pristine monoclinic ZrO2(-111), Ge atom (in Cl3Ge; bonded to 3 Cl, and to O of the surface) of reacted GeCl4 (split into Cl3Ge (on O and Zr) and Cl (on Zr)), at a coverage of 0.75/nm² | r2SCAN on r2SCAN+rVV10 geometries (remark: other products may be lower) | ground-state QTAIM charge of Ge: 2.07 e | Bader atomic charge q(Ge) in the core-hole final state, hole charge counted: 2.14 e | gain in QTAIM electron population of the adsorbate due to the core hole (exaggerates the charge transfer): 0.31
ZrN (space group Fm-3m), Ge migration by the interstitial mechanism | DFT-r2SCAN | Q_Bader(Ge), lowest-energy state: -0.92 e | μ(Ge) in the lowest-energy state: 0 μB | relaxation volume Ω_rel of the lowest-energy state: 24.6 Å^3 | closest Ge-N contact in the lowest-energy structure: 1.85 angstrom